Calculations on bare anatase TiO2(001) after bromine-for-oxygen substitution (5.5 O nm⁻² replaced, Br:O exchange ratio 2:1) (surface unit cell of 1.28 nm²) with r2SCAN+rVV10 (remark: a rebuilt layer, which a real surface needn't reach; the starting surface has a lower form) yield a mean net atomic charge (Bader) before modification, surface Ti that gains 1 added Br neighbors of 2.32 e, a q_Ti from Bader analysis, averaged over surface Ti with 1 bonded added Br, after modification of 2.24 e, a mean Ti–O back-bond length before modification, for back bonds that stay intact, surface Ti bonded to 1 of the added Br of 1.958 angstrom and a mean Ti–O back-bond length after modification, intact back bonds of surface Ti bonded to 1 added Br of 1.908 angstrom. With r2SCAN+rVV10, we obtain for HCl-loaded (4.1 per nm²) GaN(10-10) with one OH bound to each top Ga and one H bound to each top N (surface unit cell of 0.99 nm²) (remark: a rebuilt layer, which a real surface needn't reach) a mean Bader charge on the unmodified surface, lifted Ga bonded to 3 added Cl of 1.75 e and a mean Bader charge after the modification, lifted surface Ga bonded to 3 Cl of the added atoms of 1.74 e. With r2SCAN+rVV10, we obtain for initially unpassivated niobium (110) surface with hydrogen adsorbed to an areal density of 13.0 atoms/nm² (surface unit cell of 0.92 nm²) a mean net atomic charge (Bader) before modification, surface Nb that gains 3 added H neighbors of -0.10 e, a q_Nb from Bader analysis, averaged over surface Nb with 3 bonded added H, after modification of 0.54 e, a starting mean length of the surviving Nb–Nb back bonds at surface Nb to which 3 added H will be bonded of 2.827 angstrom and a dbb(Nb–Nb), mean over intact back bonds, after modification, surface Nb bonded to 3 added H of 2.854 angstrom. With r2SCAN+rVV10, we obtain for the clean ZrN(100) surface after uptake of 7.2 S atoms/nm² (surface unit cell of 0.84 nm²) (remark: a rebuilt layer, which a real surface needn't reach; the slab may be too thin) a mean net atomic charge (Bader) before modification, surface Zr that gains 1 added S neighbors of 1.99 e, a q_Zr from Bader analysis, averaged over surface Zr with 1 bonded added S, after modification of 2.33 e, a mean Zr–N back-bond length before modification, for back bonds that stay intact, surface Zr bonded to 1 of the added S of 2.268 angstrom and a mean Zr–N back-bond length after modification, intact back bonds of surface Zr bonded to 1 added S of 2.258 angstrom. With r2SCAN+rVV10, we obtain for Si(110):H (one H atop each top-layer Si atom) at an added H coverage of 9.6 per nm² (surface unit cell of 1.25 nm²) (remark: a rebuilt layer, which a real surface needn't reach) a mean net atomic charge (Bader) before modification, surface Si that gains 1 added H neighbors of -0.01 e and a q_Si from Bader analysis, averaged over surface Si with 1 bonded added H, after modification of 0.67 e.